Crystal; System; Functional; Remark; Energy relative to 0.125 rutile TiO2 + 0.875 rutile GeO2 [meV per formula unit]
rutile TiO2 with 7 Ge for Ti in 8 formula units; one quasi-random cell, stress-free; HSE06 on r2SCAN+rVV10 geometries; not checked against measurements; 39.9